| compound | symmetry | case | theory | volume per atom [Å³ per atom] |
|---|---|---|---|---|
| Co$_9$TiVW | R3m | -2.4% biaxial strain in the (11-20) plane | r2SCAN | 11 |